Calculated properties

rhombohedral CrCu2Br6 (#148), constrained to the Cu2MoBr6 lattice
functional: LDA
calculated bandgap: 0.00 eV

CoPt2Al4 (R-3m), +2.4% biaxial strain in the (0001) plane, other dimensions held
functional: HSE
calculated bandgap: 0.00 eV

orthorhombic Al5InPAs5 (#25), pressure: 4 GPa
functional: DD-r²SCANH
calculated bandgap: 2.05 eV

tetragonal SnBa4P (#123), constrained to the Sr4SnP lattice
functional: HSE
calculated bandgap: 0.00 eV

monoclinic AlAcTe2 (#11)
functional: HSE
calculated bandgap: 1.36 eV

rhombohedral HgSn4SeTe4 (#160)
functional: GGA-PBEsol
calculated bandgap: 0.00 eV

tetragonal CdMgSi2P4 (#82), (001) biaxial strain, ε = +2.4%
functional: WC
calculated bandgap: 1.18 eV

wurtzite SiGe (P63mc)
functional: HSE
calculated bandgap: 1.02 eV
experiment: Si0.5Ge0.5 (alloy, amorphous): optical gap = 1.43 eV (film, hydrogenated a-Si,Ge:H, about 50 at.% Ge, magnetron sputtered, Tauc plot)

monoclinic Ni2Co3 (#12)
functional: r²SCAN
calculated bandgap: 0.00 eV

orthorhombic GaRhLa (#38)
functional: HISS
calculated bandgap: 0.00 eV

SrP2O6 (C2/m)
functional: HSE
calculated bandgap: 6.16 eV
experiment: SrP2O6 (amorphous): optical gap = 6.8 eV (VUV transmission edge)

alpha-Ge3N4, (11-20) biaxial strain, ε = +2.4%
functional: HSE
calculated bandgap: 3.50 eV

tetragonal Sr4Sb2O (#107), constrained to the Sr4Bi2O lattice
functional: TM
calculated bandgap: 1.04 eV

cubic BiSnAg4 (#216)
functional: HISS
calculated bandgap: 0.00 eV

rhombohedral Al7P2AsSb4 (#160), constrained to the Ga7P2AsSb4 lattice
functional: r²SCAN0
calculated bandgap: 1.97 eV

Hf4AsN2S (P-6m2)
functional: GGA-PBEsol
calculated bandgap: 0.00 eV

trigonal Zn3HgSe4 (#156)
functional: HSE
calculated bandgap: 1.22 eV

CaScTeSe (R3m)
functional: HSE03
calculated bandgap: 0.00 eV

orthorhombic AgAu3 (#65)
functional: HSE12s
calculated bandgap: 0.00 eV

hexagonal GaNi4As3 (#187)
functional: r²SCAN
calculated bandgap: 0.00 eV

orthorhombic CsHO (#36), (001) biaxial strain, ε = -1.5%
functional: HSE
calculated bandgap: 5.36 eV

MgMoAu2 (P4/mmm), on the lattice of MgMoIr2
functional: TM
calculated bandgap: 0.00 eV

SiSn (Pmma), +3.6% biaxial strain in the (001) plane
functional: HSE
calculated bandgap: 0.17 eV

orthorhombic Mg5S3SeTe (#44)
functional: WC
calculated bandgap: 1.54 eV

triclinic Al2K2Se3S (#1)
functional: HSE
calculated bandgap: 3.69 eV

monoclinic ZnCaP (#12), uniaxial strain ε = +1% along [010]
functional: r²SCAN+rVV10
calculated bandgap: 0.87 eV

orthorhombic Bi2Sn2Mg (#36)
functional: sX-LDA
calculated bandgap: 0.00 eV

Ti4C2SbTe (P-6m2), on the lattice of Hf4C2SbTe
functional: rVV10
calculated bandgap: 0.00 eV

CsYTl2I6 (R3)
functional: HSE
calculated bandgap: 3.84 eV

Ti2ZnGa (I4/mmm), on the lattice of Ti2ZnSn
functional: mBEEF
calculated bandgap: 0.00 eV

rhombohedral SbAsN6 (#146)
functional: HSE
calculated bandgap: 1.66 eV

CsKTe (F-43m)
functional: B3PW91
calculated bandgap: 3.11 eV